Simulation summary

compound; space group; system; theory; remark; result
zircon-type hafnium(IV) silicate; -; P(Si)-Si(Hf) associate, charge 0, spin 1/2, about C1 symmetry, nucleus: Si with 3 O at 1.75 to 1.78 Å, part of the defect and with the most spin; HSE; -; "spin-up minus spin-down electron count in the atom's Voronoi cell 0.607 electrons; N_s↑ − N_s↓ in the atom's PAW sphere 0.275 electrons; p contribution to the site's PAW-sphere spin magnetisation 0.138 electrons; N_d↑ − N_d↓ in the atom's PAW sphere 0.004 electrons"
hexagonal lanthanum(III) oxide; -; point defect Cr(La), charge 0, spin 3/2, about Cs symmetry, nucleus: La with 7 O at 2.34 to 2.74 Å, 3.38 Å from the atom with the most spin, mean of 3 alike; HSE; -; "spin-up minus spin-down electron count in the atom's Voronoi cell 0.002 electrons; N_f↑ − N_f↓ in the atom's PAW sphere 0.001 electrons"
monoclinic hafnium dioxide; P2₁/c; N(O)-Ti(Hf) associate, charge 0, spin 1/2, on the O site with 3 Hf at a mean 2.08 Å, about C1 symmetry, nucleus: Hf with 6 O at 2.04 to 2.24 Å and 1 N at 2.16 Å, 2.16 Å from the atom with the most spin; PBEsol on HSE06 geometries; this charge is never the stable one; spin-up minus spin-down electron count in the atom's Voronoi cell 0.005 electrons
diamond cubic Si; Fd-3m; Au on Si's site next to interstitial Mn, charge -1, spin 5/2, about C3v symmetry, nucleus: Si with 4 Si at 2.32 to 2.44 Å and 1 Mn at 2.50 Å, 2.5 Å from the atom with the most spin, mean of 3 alike; r2SCAN on HSE06 geometries; sensitive to the k-mesh; spin-up minus spin-down electron count in the atom's Voronoi cell 0.077 electrons